Simulation summary

With r2SCAN, we obtain for a neutral K vacancy in K$_2$AuSb (Cmcm) a change in total supercell magnetisation on introducing a vacancy of 0.00 μB. With r2SCAN+U, we obtain for a neutral O vacancy in Li$_2$CuCo$_2$O$_6$ (C2/m) a change in total supercell magnetisation on introducing a vacancy of 2 μB. Calculations on a neutral Cu vacancy in CuBe2AlTe4 (I-42m) with r2SCAN+rVV10 yield a change in total supercell magnetisation on introducing a vacancy of 0.00 μB. Calculations on a neutral O vacancy in Pb$_2$MnTeO$_6$ (C2/m) with r2SCAN+U yield a change in total supercell magnetisation on introducing a vacancy of 0.00 μB. With r2SCAN+rVV10, we obtain for a neutral O vacancy in RbReO4 (I41/a) a change in total supercell magnetisation on introducing a vacancy of 0.00 μB. Calculations on a neutral N vacancy in RbHfTiN$_3$ (Cmcm) with r2SCAN yield a change in total supercell magnetisation on introducing a vacancy of 0.00 μB. Calculations on a neutral Nb vacancy in Mn$_3$Nb$_6$O$_{11}$ (P$\bar{3}$m1) with r2SCAN yield a change in total supercell magnetisation on introducing a vacancy of 1 μB. Calculations on a neutral Sn vacancy in Li$_3$AgSn (R3m) with r2SCAN+rVV10 yield a change in total supercell magnetisation on introducing a vacancy of 0.00 μB. Calculations on a neutral Mo vacancy in Li$_2$Mo$_3$S$_4$ (P1) with r2SCAN+rVV10 yield a change in total supercell magnetisation on introducing a vacancy of 0.00 μB. Calculations on a neutral Se vacancy in Cu$_6$Zn$_3$Sn$_3$Se$_4$S$_8$ (Cm) with HSE06 yield a change in total supercell magnetisation on introducing a vacancy of 0.00 μB. Calculations on a neutral N vacancy in Ta$_3$MoN$_2$ (P4mm) with r2SCAN yield a change in total supercell magnetisation on introducing a vacancy of 0.00 μB. Calculations on a neutral N vacancy in MgZrN$_2$ (R$\bar{3}$m) with r2SCAN yield a change in total supercell magnetisation on introducing a vacancy of 0.00 μB. With r2SCAN+rVV10, we obtain for a neutral Bi vacancy in PbBi$_2$S$_4$ (Pnma) a change in total supercell magnetisation on introducing a vacancy of 1 μB. Calculations on a neutral La vacancy in La$_3$Rh$_4$Ge$_4$ (Immm) with r2SCAN yield a change in total supercell magnetisation on introducing a vacancy of 0.00 μB. Calculations on a neutral O vacancy in La$_4$Ga$_6$O$_{15}$ (Ima2) with HSE06 yield a change in total supercell magnetisation on introducing a vacancy of 0.00 μB. Calculations on a neutral Bi vacancy in thallium bismuth telluride (TlBiTe$_2$) (R$\bar{3}$m) with r2SCAN yield a change in total supercell magnetisation on introducing a vacancy of 0.94 μB.